DFT results

Ga$_{3}$In$_{3}$N$_{8}$Sc$_{2}$ (Cm), neutral In-on-Ga antisite defect (site 2 of 3), 32-atom cell, from the pure elements / SevenNet-0 (machine-learned potential) / formation energy 1.0 eV
MgNiSc$_{2}$(110) slab (P4/mmm), 9.0 Å film / r2SCAN+rVV10 / D(E) averaged from about 0.2 eV below to about 0.2 eV above E$_{F}$ 0.907 states/eV per atom
RuSiY(010) slab (Pnma), 6.4 Å film / r²SCAN / D(E) averaged from about 0.2 eV below to about 0.2 eV above E$_{F}$ 0.722 states/eV per atom
BiCa(110) slab (P4/mmm), 5.2 Å film / WC (remark: doubtful: it includes the strain energy of another functional's geometry) / surface energy per unit area 0.6 J/m^2
CuBiO3 (P21/c), (001) surface, 16.7 Å film / vdW-DF3-opt1 / electron affinity 5.1 eV
Co$_{2}$MnSi (P4/mmm) / r²SCAN / D(E) averaged from about 0.4 eV below to about 0.4 eV above E$_{F}$ 0.316 states/eV per atom / degree of spin polarisation around E$_{F}$ 88.50 % / highest spin magnetic moment among all atomic sites 3.163 Bohr magnetons [experiment: Co2MnSi (L21, Fm-3m): ordered moment 3.6 μB (for Mn)]
MgGeP2 (I-42d) / HSEsol / theoretical max. energy gap near E$_{F}$ 1.943 eV / theoretical E$_{LUMO}$ − E$_{HOMO}$ 1.943 eV [experiment: MgGeP2 (sphalerite, F-43m): band gap 2.0 eV]
Re$_{2}$SeTe$_{3}$ (P-1), neutral O interstitial defect, 36-atom cell / HSE06 / theoretical max. energy gap near E$_{F}$ 1.041 eV / theoretical E$_{LUMO}$ − E$_{HOMO}$ 1.041 eV
Ba$_{4}$GeP (Fddd), Si substitutional on Ge, 1 in 4 / LDA / D(E) averaged from about 0.4 eV below to about 0.4 eV above E$_{F}$ 1.017 states/eV per atom
BiLa$_{2}$Te (I4$_{1}$/amd) / r2SCAN+SOC / D(E) averaged from about 0.2 eV below to about 0.2 eV above E$_{F}$ 0.501 states/eV per atom
AgCoNbRu (Pmmm) / r²SCAN / cell parameter a 3.620 angstrom / unit-cell edge length b 3.878 angstrom / lattice parameter c 4.151 angstrom
AgAlTe$_{2}$ (I-42d), Ti substitutional on Al, 25% Ti / r²SCAN / theoretical max. energy gap near E$_{F}$ 0.369 eV / theoretical E$_{LUMO}$ − E$_{HOMO}$ 0.369 eV [experiment: undoped AgAlTe2 (chalcopyrite, I-42d): band gap 2.2 eV]